Compound	Space group	Functional	Electrical resistivity due to phonon scattering at 300 K along the least resistive direction, with spin-orbit interaction [uOhm cm]	Electrical resistivity anisotropy ratio (max/min) including spin-orbit coupling	Electrical resistivity due to phonon scattering at 77 K in the Ziman approximation, with spin-orbit interaction [uOhm cm]	Phonon-limited TCR at 300 K with SOC [% per K]	Electron transport lifetime τ_tr at 300 K (Drude model, SOC included) [fs]	Plasma frequency (PBEsol+SOC) [eV]
LiIr	P6̄m2	PBEsol	10.28	95.61	2.59	0.358	10.4	5.53